DFT results

Compound  Symmetry  Case  Functional  Remark  Result
Ru(Me-amd)(CO)2 adsorbed on Al-terminated RuAl(100)  -  Me-amd: N,N'-dimethylacetamidinate  optB88-vdW//rev-vdW-DF2  the same calculation in rev-vdW-DF2 missed its lab check; some starts fell apart, so it may be short-lived  formation energy (against Ru(s), CH4(g), NH3(g), H2O(g) and H2(g)) 4.85 eV
Si(100)-(2×1), with one H on each dimer atom  -  etch step (*Si)2(*SiH)SiF + HF(g) + H2O(g) → (*Si)(*SiH)SiF2 + *SiH + H2O(g) (HF breaking the Si-Si back bond, with H2O as the proton's relay; biaxially strained by -2%), 1.14 nm² cell  r2SCAN+rVV10  -  length of the new Si-F bond in the product 1.60 Å; length of the new Si-H bond in the product 1.49 Å
Al(CH3CH(CH2)CH3)Br2* → AlBr2* + CH3CH(CH2)CH3* on the Al-terminated Al3Ta(110) surface  -  -  RPBE//rev-vdW-DF2  this method puts whole depositions too far uphill  reaction energy (each species adsorbed separately) 0.32 eV
gaseous Ir(MeCp)(CO)2  -  -  PBE0-D3(BJ)  -  shortest Ir-C distance (centre to ligand) 1.841 Å; longest Ir-C distance (centre to ligand) 2.279 Å; intrinsic atomic orbital charge on the central Ir 0.62 e; Bader charge on the central Ir 0.54 e
non-crystalline InGaZnO4  -  O atom (bonded to 1 In and 2 Ga; 2.46 Å from the defect) at an O vacancy holding one H (charge -1; as H on metal; the missing O was bonded to 1 In, 1 Ga and 1 Zn; nearest metals In at 1.9 Å, Ga at 2.1 Å, Zn at 2.1 Å, Ga at 2.8 Å and Ga at 3.2 Å)  r2SCAN  not checked against measurements; a learned potential made the glass; it may ionize in a larger cell; metals trap two of the electrons, and in HSE06 such forms are almost never as stable as charge +1; without the cell's charged background, about 0.2 eV higher per unit of positive charge; with the core hole its sign may differ  initial-state O 1s binding-energy shift (relative to its element's mean in the defect-free film) -0.18 eV; initial-state O 1s binding-energy shift (relative to the same atom without the defect) -0.04 eV
CCH2OH* → CH2C* + OH* on Co(0001)  -  -  optB88-vdW//rev-vdW-DF2  the same calculation in rev-vdW-DF2 missed its lab check  activation barrier from the adsorbed reactant 0.62 eV
interstitial H2 molecule in a-GaZnO with Ga:Zn = 5:1  -  mean over sites beside voids  DD-PBE0 + transition-state theory with r2SCAN prefactors  a learned potential made the glass; not checked against measurements  log10 of the lowest-barrier hop's rate per second (charge 0, H2 moves to another place, at 100 °C) -0.2; log10 of the lowest-barrier hop's rate per second (charge 0, H2 moves to another place, at 250 °C) 3.4; log10 of the lowest-barrier hop's rate per second (charge 0, H2 moves to another place, at 400 °C) 5.3
deposition of solid Mo from gaseous MoO2Cl2 and CH3CH2OH by MoO2Cl2 + 3 CH3CH2OH → Mo + 3 CH3CHO + 2 HCl + 2 H2O, with all other species gaseous  -  -  ωB97M(2) with measured sublimation enthalpies  the same calculation in ωB97M-V missed its lab check  reaction enthalpy at 298 K 2.02 eV
elementary step CH2C(CH2)NCHC* → CH2C(CH2)N* + CHC* on Ni-terminated δ-phase Ni2Si(100) (b < a < c setting)  -  -  harmonic transition-state theory on optB88-vdW//rev-vdW-DF2  the same calculation in rev-vdW-DF2 missed its lab check on barriers; the surface itself rearranges  log10 of the forward rate constant in s⁻¹ (200 °C) -0.2; log10 of the forward rate constant in s⁻¹ (300 °C) 2.3; log10 of the forward rate constant in s⁻¹ (400 °C) 4.0
GaAs (F-43m) with N replacing 3.12% of the As atoms (6.9×10²⁰ cm⁻³)  -  periodic array of neutral dopants, at the undoped r2SCAN lattice, site symmetry -43m  r2SCAN  not checked against measurements  mean nearest-neighbor distance of N 2.085 Å; displacement of N from the lattice site 0.00 Å; mean nearest-neighbor distance of the replaced atom in the undoped host 2.454 Å
complex of one oxygen vacancy and 2 fluorine atoms near the a-HfO2/a-InGaZnO4 interface  -  6.3 Å into the amorphous InGaZnO4 from interface 1  r2SCAN  one site in one model; a nearby site is lower; a lower state of another sort isn't counted; a lower structure may be missing; not checked against measurements  binding energy (positive if bound) relative to 2 free F atoms (Fermi level at the VBM of amorphous InGaZnO4) 6.21 eV; binding energy (positive if bound) relative to 2 free F atoms (Fermi level at mid-gap of amorphous InGaZnO4) 7.73 eV; binding energy (positive if bound) relative to 2 free F atoms (Fermi level at the CBM of amorphous InGaZnO4) 9.24 eV
Al3Zr  I4/mmm  Zr on Al's site, site of multiplicity 4 and symmetry 4mm, D023 structure  r2SCAN + dilute-defect thermodynamics with r2SCAN vibrations  not checked against measurements  log10 of the equilibrium concentration per lattice site at 400 °C (stoichiometric crystal) -12.0; log10 of the equilibrium concentration per lattice site at 400 °C (0.2 at.% excess Al) -23.6; log10 of the equilibrium concentration per lattice site at 400 °C (0.2 at.% excess Zr) -2.7
amorphous Si3N4 with 4.3 NH2 and 4.3 NH per nm²  -  surface Si atom (bonded to 3 N, and to F of the adsorbate; 1.8 Å below the adsorbate-free surface's top heavy atom) beside reacted hexafluorobutadiene (split into C4F5 (on N) and F (on Si)), coverage 0.86 per nm²  HSE06 ΔSCF on r2SCAN+rVV10 geometries  its lab check passed, but had no case like this; one small patch, and a learned potential made the glass; the surface is metastable, as it has a lower form; other products may be lower  core-level Si 2p3/2 binding energy (from the vacuum level of the adsorbate-free surface, calibrated to one measured line) 105.89 eV; core-level Si 2p3/2 binding-energy shift (relative to the substrate's own line) 0.62 eV
pristine MgO(100)  -  C atom (bonded to 3 H and C; one of 4 alike) of intact adsorbed SiH3(NiPr2), coverage 0.71 per nm²  HSE06 ΔSCF on r2SCAN+rVV10 geometries  not checked against measurements  core-level C 1s binding-energy shift (relative to C bonded to 3 H and C in gaseous SiH3(NiPr2)) -1.18 eV
amorphous phase of In-Ga-Zn-O with 1:1:2 cation stoichiometry  -  Zn atom (bonded to 5 O; 2.83 Å from the defect) at interstitial H (charge +1; as a hydroxyl; nearest metals In at 2.5 Å, In at 2.6 Å, Zn at 2.7 Å, In at 2.8 Å and Zn at 2.8 Å)  r2SCAN  such values missed their lab check; a learned potential made the glass  quadrupole coupling C_Q of ⁶⁷Zn 31.4 MHz; field-gradient asymmetry η 0.08
elementary step SiBrI3* + * → SiI3* + Br* on tetragonal MoSi2(112) with Si termination  -  -  RPBE//rev-vdW-DF2  the reactant is unbound in this method, so this means little  activation barrier from the adsorbed reactant 0.12 eV
gaseous GaOI⁻  -  doublet, anion of: iodooxogallium  ωB97X-D3(BJ)  -  harmonic wavenumber (mode 1 of 3 in ascending order) 113 cm-1; harmonic wavenumber (mode 2 of 3 in ascending order) 181 cm-1; harmonic wavenumber (mode 3 of 3 in ascending order) 788 cm-1
formation of Al(N(CH3)3)* and H* from AlH(N(CH3)3)* on the Al3Sc(111) surface terminated by Al and Sc atoms  -  -  rev-vdW-DF2  this method puts whole depositions too far uphill  reaction energy (each species adsorbed separately) -0.27 eV
CCHCHC(O)CHC* → CHCHC* + CCHCO* on Ru(10-15)  -  -  harmonic transition-state theory on rev-vdW-DF2  this method missed its lab check on barriers  log10 of the forward rate constant in s⁻¹ (200 °C) 8.6; log10 of the forward rate constant in s⁻¹ (300 °C) 9.5; log10 of the forward rate constant in s⁻¹ (400 °C) 10.2; log10 of the backward rate constant in s⁻¹ (300 °C, per site at unit coverages) 5.0
gaseous MoO(OSi(OSiH3)3)(CH3)Br2  -  -  ωB97X-D3(BJ)  -  dipole moment 1.95 D
free-standing (101) slab of tetragonal (P42/nmc) HfO2 with 5 cation layers  -  indexed on a 3.6 × 3.6 × 5.2 Å cell, with 3 NH3 taken up on each face per 45 Å² cell  one-shot HSE06 on r2SCAN+rVV10 orbitals and geometries  this method missed its lab check; it may have no barrier to the lower form; sensitive to the arrangement of H; only metastable; the k-mesh can miss a band edge  ionisation energy (from the bulk band edge, mean of both faces) 5.93 eV
Si44N62H26 supercell representing amorphous SiN:H with 20 at% H  -  reaction Si-N + H2S → Si-SH + H-N of one molecule with one Si-N bond, at one 1.79 Å bond picked for a low transition state, with the attacked Si bonded to 1 H and 3 N, and the leaving N to 1 H and 2 Si at angles of 119° and 126° to the bond  r2SCAN+rVV10  barely checked against measurements; the glass is a bond-switching model; probably about 0.2 eV too low, to judge by coupled cluster on molecules; includes a lasting rearrangement of the glass  transition-state energy (relative to the free gas and the empty glass) 0.44 eV
[WO(HO2)(O2)2(H2O)]⁻ anion in water  -  distorted pentagonal bipyramidal, singlet, ligand bound by 5 O, protonated at O; ligand, in any protonation state: peroxide  B3LYP-D4/C-PCM with no outer waters  a structure keeps a stray imaginary mode  highest harmonic wavenumber 3829 cm-1
zinc-blende GaAs  F-43m  N on As's site next to a vacancy of As, charge +1  r2SCAN  -  Bader charge of Ga (one atom 1.6 Å from the defect's centre) 0.86 e; Bader charge of Ga (one atom 2.8 Å from the defect's centre) 0.85 e; Bader charge of Ga (one atom 2.9 Å from the defect's centre) 0.87 e; Bader charge of Ga (one atom 3.0 Å from the defect's centre) 0.43 e; Bader charge of As (one atom 3.2 Å from the defect's centre) -0.64 e; Bader charge of As (one atom 3.4 Å from the defect's centre) -0.66 e
Al2O3 (amorphous, 7.2 surface OH per nm²)  -  surface O atom (bonded to H and Al, and to Si of the adsorbate; 0.1 Å below the adsorbate-free surface's top heavy atom) beside intact adsorbed SiH2I2, coverage 0.90 per nm²  HSE06 ΔSCF on r2SCAN+rVV10 geometries  its lab check passed, but had no case like this; one small patch, and a learned potential made the glass; the surface is metastable, as it has a lower form; partly dissociated, with a bond stretched by over 18%; a bond of the surface opens  core-level O 1s binding energy (from the vacuum level of the adsorbate-free surface, calibrated to one measured line) 538.79 eV; core-level O 1s binding-energy shift (relative to the substrate's own line) 2.80 eV
tetragonal Li2Ca2Ta3O10  I4/mmm, No. 139  r2SCAN structure  HSE06  -  product ρλ of resistivity and mean free path (constant mean free path, along a) 30.8 ×10⁻¹⁶ Ω m²; product ρλ of resistivity and mean free path (constant mean free path, along c) 25500 ×10⁻¹⁶ Ω m²; product ρλ of resistivity and mean free path (constant mean free path, from the conductivity's mean over directions) 46.2 ×10⁻¹⁶ Ω m²
dissociative electron ionisation of isolated CO(OH)2 (products: HOCO, OH⁺, 2 e⁻)  -  parent molecule: carbonic acid  CCSD(T)//ωB97X-D3(BJ)  -  thermochemical threshold energy at 0 K 17.70 eV
H_i defect in amorphous In-Ga-Zn oxide, cation ratio In:Ga:Zn = 2:2:1  -  168-atom sample no. 3, Fermi level at the conduction band minimum, against ½H2  DD-PBE0  a learned potential made the glass; the activation energy is too high, to judge by measurements  lowest formation energy plus long-range migration barrier (charge +1) 0.73 eV
dissociative ionization of gaseous FeBr(CO)3 into Fe(CO)3 + Br⁺ + 2 e⁻ by electron impact  -  -  PBE0-D3(BJ)//ωB97X-D3(BJ)  not checked against measurements; a ground state's spin is unsure  thermochemical threshold energy at 0 K 14.75 eV
cubic CoSi  P213, No. 198  Ti_Co  RPBE + defect scattering theory  not checked against measurements; only the initial slope, as a whole at.% may add far less; may not be converged with the cell's size; it's magnetic in only some functionals  residual resistivity in the dilute limit 3100 μΩ cm per at.%
splitting of the germanium–oxygen bond in Ge(OH)3-OH by the joint action of HF and the H3O⁺ cation in water  -  3 further explicit waters, etchant at 1 mol/L, its parts already together, associative path  r2SCAN-D4/SMD//B3LYP-D4  this method missed its lab check; in ωB97M-V/SMD it lies below a neighboring minimum, so is no barrier from that side  Gibbs energy of the second transition state relative to the separated reactants (H transfer, 25 °C) 4.4 kJ/mol
amorphous phase of In-Ga-Zn-O with 2:1:1 cation stoichiometry  -  19 O atoms (those within 4 Å of the defect) at an O vacancy holding one H (charge -1; as H on metal; the missing O was bonded to 3 In and 1 Zn; nearest metals Ga at 1.6 Å, In at 1.7 Å, In at 2.4 Å, Zn at 3.0 Å and In at 3.6 Å)  r2SCAN  not checked against measurements; a learned potential made the glass; metals trap two of the electrons, and in HSE06 such forms are almost never as stable as charge +1; without the cell's charged background, about 0.2 eV higher per unit of positive charge  mean initial-state O 1s binding-energy shift (relative to the same atoms without the defect) -0.05 eV